{"compound": "Al2SeS", "system": "sheet", "method": "LDA", "valence band maximum below the vacuum level [eV]": 6.1}
{"compound": "BiGe2SbS5", "system": "nanosheet, +1.5% biaxial strain in its plane", "method": "PBE", "remark": "doubtful", "valence band maximum below the vacuum level [eV]": 5.8}
{"compound": "ordered In0.5Ga0.5S0.5Se0.5", "system": "nanosheet, +1.5% biaxial strain in its plane", "method": "LDA", "valence band maximum below the vacuum level [eV]": 6.2}
{"compound": "Sb2SeTe2", "system": "nanosheet, +1.5% uniaxial strain along a shortest lattice vector", "method": "WC", "remark": "doubtful", "valence band maximum below the vacuum level [eV]": 5.0}
{"compound": "platinum dioxide", "system": "nanosheet", "method": "HSE06", "valence band maximum below the vacuum level [eV]": 8.3}
{"compound": "indium monosulfide", "system": "nanosheet, +1.6% uniaxial strain in its plane, at right angles to a shortest lattice vector, other dimensions held", "method": "PBEsol+D3(BJ)", "valence band maximum below the vacuum level [eV]": 6.2}
{"compound": "WMoO6", "system": "sheet", "method": "r2SCAN", "remark": "doubtful", "valence band maximum below the vacuum level [eV]": 8.6}
{"compound": "BiSbSeTe2", "system": "nanosheet", "method": "PBE", "remark": "doubtful", "valence band maximum below the vacuum level [eV]": 5.2}
{"compound": "ordered Sn0.5Si0.5S0.5Se1.5", "system": "nanosheet, on the lattice of SnGeSSe3", "method": "PW91", "remark": "doubtful", "valence band maximum below the vacuum level [eV]": 6.1}
{"compound": "molybdenum trioxide", "system": "nanosheet, +1.5% biaxial strain in its plane", "method": "PBE+SOC", "valence band maximum below the vacuum level [eV]": 8.2}
{"compound": "YLaGeI2", "system": "nanosheet", "method": "HSE06@PBE", "remark": "doubtful", "valence band maximum below the vacuum level [eV]": 5.0}
{"compound": "tellurium monoiodide", "system": "nanosheet, -0.75% biaxial strain in its plane", "method": "HSE06@PBE", "valence band maximum below the vacuum level [eV]": 5.8}